Computed values

Q: What does PBEsol+DMFT give for trigonal YPd2ZnGa2 (P-3m1, #164)?
A: The largest lasting moment of a d shell in the paramagnet is 0.000 μB, the largest instantaneous moment of a d shell is 0.707 μB and the mass enhancement of the quasiparticles is 1.007.

Q: What does PET-OMat-S (machine-learned potential) give for tetragonal MgSnBi2 (I-42d, #122)?
A: The elastic constant C44 is 14.10 GPa, the Poisson's ratio (Hill average) is 0.358, the longitudinal speed of sound in a polycrystal is 2.668 km/s, the transverse speed of sound in a polycrystal is 1.254 km/s and the elastic Debye temperature is 123.6 K.

Q: What does HSE06 give for Fe8Co2SnGe (I4/mmm)?
A: The density of states within about 0.4 eV of the Fermi level is 0.375 states/eV per atom, the spin polarisation near the Fermi level is -31.54 % and the largest spin moment on one atom is 3.227 μB.

Task: estimate the PBEsol result for rhombohedral Ru2CO (R3m, #160).
Answer: formation energy 0.17 eV per atom

Q: What does GAM give for chalcopyrite cadmium germanium diarsenide (I-42d, #122) (-1.5% uniaxial strain along [110])?
A: The lowest optical phonon at the zone centre (negative if imaginary) is 46.92 cm⁻¹.

Q: What does r2SCAN give for cubic RuNiCuGa (F-43m, #216)?
A: The formation energy is -0.09 eV per atom.

Q: What does PBEsol give for GaAlN2 (R3m)?
A: The volume is 10.9 Å³ per atom.

Q: What does SCAN+rVV10 give for BiSbSeTe2 (P2/m)?
A: The formation energy is -0.19 eV per atom.

Task: estimate the r²SCAN+rVV10 result for W4Se5Te3 (P3m1).
Answer: formation energy -0.38 eV per atom

Task: estimate the HSE06 result for tetragonal TiRh2Al3 (P4/mmm, #123) (remark: without LO-TO splitting).
Answer: highest zone-center phonon 399 cm⁻¹

Task: estimate the HSE06 result for monoclinic SrPdO3 (C2/m, #12) (on the lattice of BaPdO3).
Answer: calculated band gap 3.05 eV

Task: estimate the HSE06 result for TaWMo2Si8 (Pmmm).
Answer: density of states within about 0.4 eV of the Fermi level 0.170 states/eV per atom

Q: What does r2SCAN give for tetragonal NbCu4 (I4/m, #87)?
A: The density of states within about 0.2 eV of the Fermi level is 0.612 states/eV per atom.

Q: What does PBEsol give for rhombohedral TaNiSi4 (R-3m, #166) (remark: doubtful)?
A: The Drude plasma energy (in the basal plane) is 4.543 eV, the Drude plasma energy (along c) is 5.402 eV and the resistivity times mean free path, ρλ (along c) is 10.37 10⁻¹⁶ Ω m².

Q: What does r2SCAN give for orthorhombic TaNb2Cr2Mo (Cmmm, #65)?
A: The lowest optical phonon at the zone centre (negative if imaginary) is 70.84 cm⁻¹.

Task: estimate the PBEsol result for monoclinic SrCaSn2Te2S2 (P2/m, #10).
Answer: volume 29.1 Å³ per atom